{"compound": "ordered MoS1.5Se0.5", "space_group": "P21/m, monoclinic", "system": "+0.5% uniaxial strain along [010]", "method": "GFN1-xTB (tight binding)", "remark": "doubtful: it relaxed to a cell whose proportions differ from the given one's by over 8%", "average volume per atom [Å^3/atom]": 19}